Simulation summary

| Compound | Functional | Remark | Result |
|---|---|---|---|
| reaction RuCl2(CO)3* + Si* → RuCl(CO)3* + SiCl* on Ru/Si-terminated CsCl-type RuSi(110) | harmonic transition-state theory on rev-vdW-DF2 | this method missed its lab check on barriers | log10 of the site-normalized forward rate constant in s⁻¹ at unit coverages, 200 °C 8.5; log10 of the site-normalized forward rate constant in s⁻¹ at unit coverages, 300 °C 9.2; log10 of the site-normalized forward rate constant in s⁻¹ at unit coverages, 400 °C 9.7; 300 °C reverse rate constant per site at unit coverages, log10(k/s⁻¹) 1.8 |
| the reaction CH3CCHC* → CH2CCHC* + H* on Ni/Si-terminated NiSi(111) | harmonic transition-state theory on optB88-vdW//rev-vdW-DF2 | the same calculation in rev-vdW-DF2 missed its lab check on barriers | log10 of the forward rate coefficient in s⁻¹ at 200 °C -1.6; log10 of the forward rate coefficient in s⁻¹ at 300 °C 0.8; log10 of the forward rate coefficient in s⁻¹ at 400 °C 2.4; 300 °C reverse rate constant per site at unit coverages, log10(k/s⁻¹) 2.4 |
| Si₃H₈* + Br* → SiH₃SiH₂SiH₂* + HBr* on the Si-terminated C49-TiSi₂(021) surface (lattice parameters a < c < b) | harmonic transition-state theory on optB88-vdW//rev-vdW-DF2 | the same calculation in rev-vdW-DF2 missed its lab check on barriers; an adsorbate has partly split | log10 of the site-normalized forward rate constant in s⁻¹ at unit coverages, 200 °C 1.7; log10 of the site-normalized forward rate constant in s⁻¹ at unit coverages, 300 °C 3.9; log10 of the site-normalized forward rate constant in s⁻¹ at unit coverages, 400 °C 5.4 |
| the reaction CH3C(CH)CH* → CH3CCH* + CH* on Si-terminated Mo3Si(110) | harmonic transition-state theory on RPBE//rev-vdW-DF2 | - | log10 of the forward rate coefficient in s⁻¹ at 200 °C -0.5; log10 of the forward rate coefficient in s⁻¹ at 300 °C 1.8; log10 of the forward rate coefficient in s⁻¹ at 400 °C 3.3; 300 °C reverse rate constant per site at unit coverages, log10(k/s⁻¹) 8.4 |